Calculated properties

Compound & Space group & Case & Theory & Remark & Result & experiment \\
\hline
AlAgSeS & P3m1 & - & PBEsol & - & lowest ω_opt(Γ) (< 0 if imaginary) 20.32 cm^-1 & - \\
orthorhombic Sr2CoRuFe2Si4 & C222 & - & PBEsol & - & average volume per atom 16.5 Å³ per atom & - \\
trigonal Ru3AlNi2 & P3m1 & - & AM05 & - & DOS within ~0.2 eV of EF 0.828 states/eV per atom & - \\
rhombohedral In3Al2N3Sb2 & R3m & - & HISS & - & average volume per atom 19.3 Å³ per atom & - \\
orthorhombic NbMo2VSi4 & Pmm2 & - & PBEsol & - & compression modulus 191 GPa & - \\
rhombohedral CuGePO & R3m & - & PBEsol & - & compression modulus 90 GPa & - \\
In2SnSb & R3m & - & HISS & - & calculated band gap Eg 0.00 eV & - \\
triclinic Ag2Al2Se2TeS & P1 & at 2 GPa & CAM-B3LYP & - & calculated direct band gap 5.090 eV & - \\
orthorhombic RuPtRhAl3 & Amm2 & - & BLYP & - & DOS within ~0.2 eV of EF 0.380 states/eV per atom & - \\
orthorhombic PbCdSn2Se4 & Pmmm & - & LDA & - & E_form -0.47 eV atom⁻¹ & - \\
orthorhombic Ga5Sb3Te3 & Pmm2 & - & PET-MAD-S 1.6 (machine-learned potential) & - & lowest ω_opt(Γ) (< 0 if imaginary) 35.55 cm^-1 & - \\
antiperovskite Ca3SnO & - & -4.5% uniaxial strain along [111] & r2SCAN & - & lowest ω_opt(Γ) (< 0 if imaginary) 108.6 cm^-1 & - \\
orthorhombic Nb2Pd & Fmmm & +1% biaxial strain in the (100) plane & PET-MAD-S 1.6 (machine-learned potential) & - & lowest ω_opt(Γ) (< 0 if imaginary) 66.05 cm^-1 & - \\
rhombohedral CdIn2GeO6 & R-3 & on the lattice of CdIn2SnO6 & M06 & - & calculated direct band gap 2.505 eV & - \\
L12 Ti3Al & - & - & RPA@r2SCAN & - & E_form -0.24 eV atom⁻¹ & Ti3Al (P63/mmc): formation enthalpy -100.4 kJ/mol (300 K) \\
trigonal TaTi2Co9 & P-3m1 & - & r2SCAN & - & DOS within ~0.4 eV of EF 1.049 states/eV per atom; maximum phonon frequency at Γ (simulation cell) 303.2 cm^-1 & - \\
In2Al2PSb2As & Pmm2 & - & HSE06 & - & calculated band gap Eg 0.87 eV & - \\
YAlIn2N4 & P-42m & - & TM & - & average volume per atom 14.7 Å³ per atom & - \\
RbBeCl3 & Cmc21 & +1.6% uniaxial strain along [001] & PBEsol & - & average volume per atom 27.1 Å³ per atom & - \\
chalcopyrite CdSnP2 & - & - & LAK & doubtful: it includes the strain energy of another functional's geometry & E_form -0.21 eV atom⁻¹ & formation enthalpy -89.8 kJ/mol, or -0.233 eV/atom \\
rhombohedral BeZn4S4Se & R3m & - & PBEsol & - & elastic Debye temperature θD 361.1 K & - \\
rhombohedral Nb3MoS8 & R3m & +1.5% biaxial strain in the (0001) plane & HSE06+D3(BJ) & - & average volume per atom 18.0 Å³ per atom & - \\
monoclinic K2SnZn2Te4 & C2/m & - & HISS & doubtful & electron band mass 0.30 m_0 & - \\
trigonal Ge2Si & P3m1 & - & GW (G₀W₀@HSE06) & - & calculated band gap Eg 1.10 eV & - \\